BaNb2O6 [Pbam], (120) surface by r2SCAN+rVV10 → surface energy γ 0.97 J/m2
MgPo [P63mc] by r2SCAN's bands fitted to HSE06's (with spin-orbit coupling) → SOC-included HSE06 gap of the input bands 1.09 eV
AgCuZnAlSe4 [I-4] by r2SCAN → cell volume per atom 23.0 Å^3/atom
monoclinic Ba2BiTaO6 by r2SCANh → net magnetic moment μ 0.00 μB/atom
Cu2BeGeS4 [I-4] by r2SCAN → net magnetic moment μ 0.00 μB/atom
wurtzite AlN [P63mc], temperature: 300, grain: 20 by Boltzmann equation in r2SCAN → κl,avg (300 K, phonon BTE, r2SCAN) 336.83 W m⁻¹ K⁻¹, lowest principal lattice thermal conductivity at 300 K from the phonon Boltzmann equation with r2SCAN force constants 311.67 W m⁻¹ K⁻¹, ratio of maximum to minimum directional lattice thermal conductivity at 300 K from the Boltzmann transport equation with the r2SCAN functional 1.12, mean phonon Γ/ω at 300 K (r2SCAN BTE) 0.20 %, ratio of coherence conductivity κc to total lattice thermal conductivity κL at 300 K (BTE with the r2SCAN functional) 0.00 %, average lattice thermal conductivity at 300 K for a grain size of 20 nm (r2SCAN) 36.4 W m⁻¹ K⁻¹; vs experimental value: thermal conductivity 170 W/(m K) (packaging material)
Cs4CdGa12Sb6P4 [I-43m], temperature: 300 by Boltzmann equation in r2SCAN → mean phonon Γ/ω at 300 K (r2SCAN BTE) 0.89 %
KCr3S3 [Fmmm] by r2SCAN → net magnetic moment μ 0.00 μB/atom
MgSnN2 [I-42d], temperature: 300 by Boltzmann equation in PET-MAD, on a structure that the potential relaxed and DFT didn't → average phonon thermal conductivity at 300 K from Boltzmann transport with an ML potential 49.12 W m⁻¹ K⁻¹, MLIP-BTE lattice thermal conductivity κL in the best-conducting direction at 300 K 53.17 W m⁻¹ K⁻¹, smallest eigenvalue of κ_lat (ML potential, phonon BTE, T = 300 K) 47.09 W m⁻¹ K⁻¹, κL,max/κL,min at 300 K (MLIP, BTE) 1.13, average lattice thermal conductivity without isotope scattering at 300 K from the Boltzmann transport equation with a machine-learned interatomic potential 55.07 W m⁻¹ K⁻¹, average phonon linewidth-to-frequency ratio at 300 K from the Boltzmann transport equation with a machine-learned interatomic potential 0.34 %
NiPtSe2Br2 [P-3m1] by r2SCAN+rVV10 → bulk elastic modulus 35 GPa
TiWMoO8 [P2_1] by r2SCAN+rVV10 → bulk elastic modulus 93 GPa
NaMoO2 [P-1], (01-1) surface by r2SCAN → workfunction 2.94 eV
Ba2Te7O16 [C2], temperature: 300 by Boltzmann equation in PET-MAD, on a structure that the potential relaxed and DFT didn't → average phonon linewidth-to-frequency ratio at 300 K from the Boltzmann transport equation with a machine-learned interatomic potential 11.34 %
Ca3ThTl2Pb6 [P-3m1] by r2SCAN+rVV10 → density 9.01 g/cm3, crystal binding energy relative to isolated atoms 3.36 eV per atom, Fermi-level density of states 0.087 per eV per atom
GeI2 [R-3m], (0001) surface by r2SCAN+rVV10 → surface energy γ 0.11 J/m2
Cd5Te4S [R3m] by derived from AMSET without the carriers' screening of phonons (r2SCAN's bands fitted to HSE06's, with spin-orbit coupling), and from the phonons' Boltzmann equation (r2SCAN+rVV10) → dimensionless figure of merit at 600 K, optimised over electron concentration, with the phonon thermal conductivity scaled from 300 K 0.15